Calculated properties

r2SCAN+rVV10 predicts that melt-quenched amorphous Se35Te34Sb31 (remark: a learned potential made the glass) has a harmonic lattice specific heat CV at 500 K of 0.227 J/(g K) and a harmonic lattice specific heat CV at 600 K of 0.228 J/(g K). r2SCAN+rVV10 predicts that melt-quenched amorphous ZrO2-BaO-TiO2 (molar ratio 57:33:10) (remark: a learned potential made the glass) has an electronic dielectric constant of 3.97 and a static dielectric constant of 18.8. r2SCAN+rVV10 gives melt-quenched amorphous In2O3-SiO2 (molar ratio 53.8:46.2) (remark: a learned potential made the glass) a mean Born effective charge of indium of 3.23 e, a mean Born effective charge of oxygen of -1.95 e and a mean Born effective charge of silicon of 3.23 e. HSE gives H incorporated on the O site (H(O)) in melt-quenched amorphous Nb28.57O71.43 (mean over sites, Fermi level at the valence band's top, against H2 molecules and O2 molecules) (remark: this method failed its lab check; a learned potential made the glass) an E_form for charge state +1 of 0.34 eV and an E_form for charge state 0 of 4.22 eV. r2SCAN+rVV10 gives melt-quenched amorphous Te35Sb33Ge32 (remark: a learned potential made the glass; this method failed its lab check; its conductivities tend to be low) a vibrational thermal conductivity at 100 K in the Allen–Feldman model of 0.149 W/(m·K), a vibrational thermal conductivity at 150 K in the Allen–Feldman model of 0.155 W/(m·K), a vibrational thermal conductivity at 200 K in the Allen–Feldman model of 0.158 W/(m·K), a vibrational thermal conductivity at 250 K in the Allen–Feldman model of 0.159 W/(m·K), a vibrational thermal conductivity at 400 K in the Allen–Feldman model of 0.160 W/(m·K) and a vibrational thermal conductivity at 500 K in the Allen–Feldman model of 0.160 W/(m·K). r2SCAN+rVV10 predicts that melt-quenched amorphous Te75As15Si10 (remark: a learned potential made the glass) has a mass density of 5.20 g cm⁻³. r2SCAN+rVV10 predicts that amorphous Sb33Ge30S37 (remark: a learned potential made the glass) has a harmonic lattice specific heat CV at 100 K of 0.217 J/(g K), a harmonic lattice specific heat CV at 150 K of 0.266 J/(g K), a harmonic lattice specific heat CV at 200 K of 0.292 J/(g K), a harmonic lattice specific heat CV at 250 K of 0.306 J/(g K), a harmonic lattice specific heat CV at room temperature of 0.315 J/(g K) and a harmonic lattice specific heat CV at 400 K of 0.324 J/(g K). r2SCAN+rVV10 predicts that melt-quenched amorphous Ta2O5-SiO2-HfO2 (molar ratio 34.2:45.6:20.1) (remark: a learned potential made the glass; this method failed its lab check; its conductivities tend to be low) has a vibrational thermal conductivity at 600 K in the Allen–Feldman model of 0.750 W/(m·K).